DFT results

compound; symmetry; method; relative energy vs. Fmm2 ordering [meV atom⁻¹]
In2Al2As3P; Pmm2; PET-OMat-S (machine-learned potential); 0.245
Ga2Al2Sb3As; #38; PBE; -0.798